Calculated properties

rutile-type TiO2 with 2 substitutional Y on the Ti sublattice and 1 vacancy on the O sublattice per 8-formula-unit cell, lowest-energy ordering sampled, (110) thin film, biaxial misfit strain of +2%, Imm2 structure, undistorted rutile axes labeled so that a ≤ b, clamped single domain at 0 K by r2SCAN+rVV10 with PBEsol's Born charges and ε∞ (remark: this method missed its lab check; for one orientation of the dopants; undoped rutile TiO2 comes out much too soft) => lowest principal static permittivity 13.9, middle principal static permittivity 60.3, highest principal static permittivity 92.3
Ruddlesden-Popper phase Sr4Ti3O10, (001) film at 0% biaxial strain, space group Cmce, the ideal Ruddlesden-Popper cell's axes a ≤ b, single domain at 0 K and fixed strain by DFT-LDA (remark: the same calculation in r2SCAN+rVV10 missed its lab check) => lowest principal static permittivity 35.5, middle principal static permittivity 198, highest principal static permittivity 209
anatase TiO2 co-doped with 1 Be on Ti and 2 F on O sites per 8 formula units, most stable of the configurations tested, unstressed P1 structure, axes as in ideal anatase with a ≤ b, single-domain constant-strain values at 0 K by r2SCAN+rVV10 with PBEsol's Born charges and ε∞ (remark: this method missed its lab check; the cell is polar, so this may be a frozen ferroelectric's response) => lowest principal static permittivity 21.5, middle principal static permittivity 36.8, highest principal static permittivity 50.0
(111)-stacked superlattice of perovskite-structured SrTiO3 and BaTiO3, alternating 1 and 3 cation layers, zero-stress cell, space group R3m, pseudocubic axes a ≤ b ≤ c, single domain, 0 K, constant strain by r2SCAN+rVV10 with PBEsol's Born charges and ε∞ (remark: this method missed its lab check; functionals disagree over twofold along one direction; the cell is polar, so this may be a frozen ferroelectric's response; omits the quantum motion that keeps real SrTiO3 non-polar) => lowest principal static permittivity 40.1, middle principal static permittivity 86.7, highest principal static permittivity 87.1
SrHfO3 in the perovskite structure with 1 Ta and 1 N substituting for Hf and O, respectively, per 8 f.u., most favorable arrangement found, cell and ions relaxed, space group P1, pseudo-cubic axes with a ≤ b ≤ c, monodomain fixed-strain response at 0 K by DFT (PBEsol) (remark: the same calculation in r2SCAN+rVV10 missed its lab check; the cell is polar, so this may be a frozen ferroelectric's response) => lowest principal static permittivity 29.9, middle principal static permittivity 33.7, highest principal static permittivity 37.2
anatase TiO2 with 1 Sc for Ti and 1 interstitial Li in 8 formula units, lowest arrangement found, stress-free, space group P1, the ideal anatase cell's axes a ≤ b, single domain at 0 K and fixed strain by r2SCAN+rVV10 with PBEsol's Born charges and ε∞ (remark: this method missed its lab check; a very soft mode makes the permittivity uncertain along one axis; functionals disagree over twofold along one direction; functionals give different space groups; the cell is polar, so this may be a frozen ferroelectric's response) => lowest principal static permittivity 23.9, middle principal static permittivity 92.9, highest principal static permittivity 381
anatase TiO2 supercell of 8 formula units with 4 Ti replaced by Y and 2 O vacancies, lowest-energy config. found, stress = 0, SG C2/c, ideal anatase axes, a ≤ b, single domain, const. strain, T = 0 K by DFT (PBEsol) (remark: the same calculation in r2SCAN+rVV10 missed its lab check; the anatase cell is probably only metastable; the anatase cell is partly reconstructed) => lowest principal static permittivity 11.1, middle principal static permittivity 11.2, highest principal static permittivity 23.9
perovskite-type CaTiO3 co-doped on the Ti sublattice with 1 Y and 1 Ta per 8 formula units, most favorable arrangement found, cell and ions relaxed, space group P1, pseudo-cubic axes with a ≤ b ≤ c, monodomain fixed-strain response at 0 K by DFT-LDA (remark: the same calculation in r2SCAN+rVV10 missed its lab check; the cell is polar, so this may be a frozen ferroelectric's response; r2SCAN+rVV10 overestimates undoped CaTiO3's permittivity) => lowest principal static permittivity 59.0, middle principal static permittivity 98.9, highest principal static permittivity 157